| crystal | space group | system | functional | remark | result |
|---|---|---|---|---|---|
| tetragonal CdF2 | P42/mnm | - | TPSS | doubtful: it includes the strain energy of another functional's geometry | energy relative to the P6222 phase -169.9 meV atom⁻¹ |
| trigonal LuYLa2O6 | P3m1 | -2.25% (0001) biaxial strain | DFT-PBE | - | E(ε) − E(0) 12.99 meV atom⁻¹; ⟨σ∥⟩ (tension positive) -6.230 GPa |
| rhombohedral TaBiSr2O6 | R-3 | +3% biaxial strain parallel to (0001), zero out-of-plane strain | DFT-PBEsol | - | calculated lowest direct band-gap energy E_dir 2.253 eV |
| tetragonal GeS2 | P42/nmc | -4.5% biaxial strain parallel to (001), zero out-of-plane strain | PBE+D3(BJ) | - | E(ε) − E(0) 44.52 meV atom⁻¹; ⟨σ∥⟩ (tension positive) -7.858 GPa |